FePdPtNi [Pmmm] | PET-OMat-S (machine-learned potential) | lowest optical phonon at the zone centre (negative if imaginary) 114.1 cm⁻¹
RuPt2NiSi4 [Pm] | MACE-MPA-0 (machine-learned potential) | lowest optical phonon at the zone centre (negative if imaginary) 79.67 cm⁻¹
cadmium gallium oxide (Cd3Ga2O6) [R3m, #160] | MACE-MPA-0 (machine-learned potential) | lowest optical phonon at the zone centre (negative if imaginary) 26.61 cm⁻¹
intermetallic HfAu2 [I4/mmm, #139], at a pressure of 8 GPa | DFT (PBEsol) | lowest optical phonon at the zone centre (negative if imaginary) 112.0 cm⁻¹
In6P5As [Cm, #8] | GFN1-xTB (tight binding) | lowest optical phonon at the zone centre (negative if imaginary) 20.24 cm⁻¹
lutetium gallium aluminum oxide (Lu2GaAlO6) [R3, #146] | DFT (PBEsol) | lowest optical phonon at the zone centre (negative if imaginary) 126.9 cm⁻¹ | mean electronic relative permittivity 4.106
ordered Sn0.25Ge0.75 [P63mc, #186], (0001) plane strained biaxially by -1% | MACE-MPA-0 (machine-learned potential) | lowest optical phonon at the zone centre (negative if imaginary) 42.87 cm⁻¹
GeSSe, 2D form | MACE-MPA-0 (machine-learned potential) | lowest optical phonon at the zone centre (negative if imaginary) 123.0 cm⁻¹